First-principles data

crystal	system	theory	remark	log10 of the net rate per site in s⁻¹, ignoring competing reactions (150 °C)	log10 of the net rate per site in s⁻¹, ignoring competing reactions (250 °C)	log10 of the net rate per site in s⁻¹, ignoring competing reactions (350 °C)
amorphous SiO2 with 4.1 OH per 100 Å² of surface	reaction Ru(dmbd)(CO)3 → Ru(dmbd)(CO)2* + CO (Ru(dmbd)(CO)3 = tricarbonyl(2,3-dimethylbutadiene)ruthenium) at a full inhibitor layer of trimethoxy(propyl)silane (bound by Si(nPr)(OMe)3 + H* → SiC5H13O2* + CH4O; 2.8 per nm²), 1.45 nm² slab cell, gas phase at 10 Pa	transition-state theory on ωB97M-V//r²SCAN+rVV10	not checked against measurements; from a constrained structure, not a true saddle; one patch of a glass that a learned potential made; the final products' energy is unknown; the slab has a lower form; with estimated vibrations	-52.1	-42.8	-36.5